At the DFT-PBE level, NiPdGeSi (Pm) (2 + 2 superlattice) shows an average distance between Pd and its 6 nearest neighbours of 2.548 Å and an average distance between Ni and its 6 nearest neighbours of 2.424 Å.